Calculated properties

crystal; symmetry; case; functional; mean atomic volume [Å³ per atom]
HfSn2SiO8; Pmmm; +1% biaxial strain in the (001) plane; SevenNet-0 (machine-learned potential); 11.7
In5BN4P2; P3m1; +2% biaxial strain in the (0001) plane; DFT-PBEsol; 16.8
ZnSiN2; R3m; -1% biaxial strain in the (0001) plane; optB88-vdW; 10.6
Th3Tl5; Cmcm; +1% biaxial strain in the (001) plane; MACE-MPA-0 (machine-learned potential); 29.0